Calculated properties

Q: What does DFT-r2SCAN give for SrAl₂Sb₂O₇ (space group R3̄, rhombohedral)?
A: The density is 4.28 g/cm³, the signed distance to the hull of all other phases (positive above) is 18 meV per atom and the atomisation energy per atom is 5.37 eV per atom.

Task: estimate the DFT-r2SCAN result for barringerite (diiron phosphide).
Answer: density 7.21 g/cm³, signed distance to the hull of all other phases (positive above) 19 meV per atom, atomisation energy per atom 4.54 eV per atom and N(EF) 0.45 per eV per atom
In experiments on it, the density is 6.85 g/cm³.

Task: estimate the r2SCAN+U+rVV10 result for Cu(IO3)2 (space group P21/m).
Answer: density 5.42 g/cm³ and signed distance to the hull of all other phases (positive above) -61 meV per atom
Measurements on Cu(IO3)2 (phase not stated) find a density of 5.241 g/cm³ (monoclinic).

Q: What does DFT-r2SCAN give for Nd2GaTe (space group Cmcm)?
A: The density is 6.87 g/cm³, the signed distance to the hull of all other phases (positive above) is 18 meV per atom and the N(EF) is 0.51 per eV per atom.

Q: What does r2SCAN+rVV10 give for KSn₃As₃ (space group Pnma, orthorhombic)?
A: The density is 5.08 g/cm³, the signed distance to the hull of all other phases (positive above) is -30 meV per atom and the atomisation energy per atom is 3.25 eV per atom.

Task: estimate the DFT-r2SCAN result for Na2Zn2Si2O7 (space group Ama2).
Answer: density 3.59 g/cm³, signed distance to the hull of all other phases (positive above) -5 meV per atom and atomisation energy per atom 5.05 eV per atom

Q: What does DFT-r2SCAN give for SnIrTe (space group P2₁/c, monoclinic)?
A: The density is 10.65 g/cm³, the signed distance to the hull of all other phases (positive above) is 2 meV per atom and the atomisation energy per atom is 4.62 eV per atom.

Task: estimate the DFT-r2SCAN result for Mg2GaSbO6 (space group R3).
Answer: density 5.30 g/cm³, signed distance to the hull of all other phases (positive above) -1 meV per atom and atomisation energy per atom 4.90 eV per atom

Q: What does r2SCAN+rVV10 give for NaBaBO3 (space group C2/m)?
A: The density is 4.57 g/cm³, the signed distance to the hull of all other phases (positive above) is -38 meV per atom and the atomisation energy per atom is 5.82 eV per atom.

Task: estimate the DFT-r2SCAN result for L21 Ni₂ZrIn.
Answer: density 8.72 g/cm³, signed distance to the hull of all other phases (positive above) 4 meV per atom, atomisation energy per atom 4.77 eV per atom and N(EF) 0.80 per eV per atom

Task: estimate the r2SCAN+U+rVV10 result for Mn₅O₈ (space group C2/m, monoclinic).
Answer: density 4.94 g/cm³ and signed distance to the hull of all other phases (positive above) 3 meV per atom
In experiments on it, the density is 4.85 g/cm³ (monoclinic, 293 K).

Q: What does DFT-r2SCAN give for Gd3GaO6 (space group Cmc21)?
A: The density is 7.64 g/cm³, the signed distance to the hull of all other phases (positive above) is -8 meV per atom and the atomisation energy per atom is 6.53 eV per atom.